Crystal & Space group & Case & Method & Remark & Result \\
\hline
monoclinic SnAl7Cu4Ni2 & Pm & - & r²SCAN & - & N(E) within ~0.4 eV of EF 0.272 states/eV per atom \\
hexagonal W3TaTe8 & P-6m2 & - & vdW-DF-C09 & doubtful & N(E) within ~0.4 eV of EF 0.259 states/eV per atom \\
orthorhombic dichromium boride & - & +1.5% [100] uniaxial strain & HSE06 & - & N(E) within ~0.4 eV of EF 0.476 states/eV per atom; strain-induced change in total energy 3.241 meV per atom; uniaxial stress (+ tensile, − compressive) 7.271 GPa \\
trigonal TiTa2SiC4 & P3m1 & P3m1 ordering, 40% unlike pairs & HSE06 & - & N(E) within ~0.4 eV of EF 0.308 states/eV per atom \\
orthorhombic U4B3C5 & Pmm2 & [100] axis strained by +3.6%, remaining dimensions unchanged & HSE06 & - & N(E) within ~0.4 eV of EF 0.700 states/eV per atom \\
Ge6Si5C3 & Cm & +2% uniaxial strain along [001] & GGA-PBEsol & - & N(E) within ~0.4 eV of EF 0.114 states/eV per atom; strain-induced change in total energy 2.809 meV per atom; uniaxial stress (+ tensile, − compressive) 2.823 GPa \\
triclinic C4N5Se3 & P-1 & +2% (001) biaxial strain & rVV10 & doubtful: the average over energy may be far from the value at the Fermi level itself, and can even change the other way & N(E) within ~0.4 eV of EF 0.197 states/eV per atom \\
monoclinic MoNbAs4 & P2/m & [010], [001] shear strain component = +1.5% & HSE12s & - & N(E) within ~0.4 eV of EF 0.248 states/eV per atom; strain-induced change in total energy 1.522 meV per atom; shear component of the stress tensor 1.912 GPa \\